First-principles data

Task: estimate the r2SCAN meta-GGA result for Y5Fe2Au (space group I4/mcm).
Answer: Y 4d PDOS per atom integrated over occupied states 2.1, centre of gravity of the occupied Y 4d states with respect to the Fermi energy -1.58 eV, Fe 3d PDOS per atom integrated over occupied states 6.8, centre of gravity of the occupied Fe 3d states with respect to the Fermi energy -2.36 eV, Au 5d PDOS per atom integrated over occupied states 9.5 and centre of gravity of the occupied Au 5d states with respect to the Fermi energy -5.00 eV

Task: estimate the HSE06 hybrid DFT result for Ag2SnTeSe2 (space group Cmc21).
Answer: computed smallest direct band-gap energy Eg,dir 0.75 eV, computed E_gap with SO coupling 0.62 eV and computed min. direct gap (incl. SOC) 0.62 eV

Task: estimate the r2SCAN meta-GGA result for Sc3Pt2Ga3 (space group P-62m).
Answer: real part ε1 of the complex permittivity for 633 nm light -9.4 and imaginary part of the dielectric function at 633 nm 19

Task: estimate the HSE06 hybrid DFT result for Bi2Rh2O7 pyrochlore.
Answer: computed bandgap energy 0.00 eV

Q: What does r2SCAN meta-GGA give for GeNb3S6 (space group P63/mcm)?
A: The real part ε1 of the complex permittivity for 633 nm light is 17 and the imaginary part of the dielectric function at 633 nm is 7.4.

Task: estimate the r2SCAN meta-GGA result for Ag3TeS (space group P-1).
Answer: Ag 4d PDOS per atom integrated over occupied states 9.8, centre of gravity of the occupied Ag 4d states with respect to the Fermi energy -4.21 eV, Te 5s PDOS per atom integrated over occupied states 1.9, centre of gravity of the occupied Te 5s states with respect to the Fermi energy -11.44 eV, Te 5p PDOS per atom integrated over occupied states 4.5 and centre of gravity of the occupied Te 5p states with respect to the Fermi energy -2.92 eV

Task: estimate the r2SCAN meta-GGA result for Pt3Zn (space group Cmmm).
Answer: formation energy from the elements -0.37 eV per atom

Q: What does r2SCAN meta-GGA give for YCoPd2Ga4 (space group R-3m)?
A: The formation energy from the elements is -0.56 eV per atom.

Q: What does r2SCAN+U+rVV10 give for W2OF8 (space group P2/c)?
A: The net magnetization is 0.00 μ_B/atom.

Task: estimate the r2SCAN meta-GGA result for Y2RuF2 (space group I4/mmm).
Answer: DOS at the Fermi level 0.21 per eV per atom

Task: estimate the HSE06 hybrid DFT result for Rb2NaTlCl6 (space group P21/c).
Answer: computed bandgap energy 3.48 eV

Q: What does r2SCAN meta-GGA give for Pd7Pt5 (space group C2/m)?
A: The DOS at the Fermi level is 1.38 per eV per atom.

Q: What does r2SCAN meta-GGA give for Sr2AuGa3Sn4 (space group P-4m2)?
A: The shear modulus G is 14.5 GPa, the E-modulus is 39.9 GPa, the Poisson ratio (ν) is 0.37, the ρ is 6.75 g/cm³, the bulk modulus of elasticity is 52.1 GPa and the universal anisotropy index A^U is 1.3.

Task: estimate the r2SCAN+rVV10 result for BiSn3Te4 (space group R-3m).
Answer: hyperbolic bandwidth 0.00 eV and ⟨ε2^inter⟩ (800–2500 nm) 46

Task: estimate the r2SCAN meta-GGA result for LaEuZr2O7 (space group Imma).
Answer: site-projected magnetic moment of Eu 5.99 μ_B

Task: estimate the r2SCAN meta-GGA result for Cs2Np3O8(SeO3)2 (space group P-1).
Answer: net magnetization 0.00 μ_B/atom